First-principles data

formula; system; method; work function φ [eV]
LaNi₂Zn₅; thin film exposing the (010) face, around 7 Å in thickness, indices relative to the ordered structure's axes, outermost Zn exchanged for Cd; DFT (PBEsol); 3.77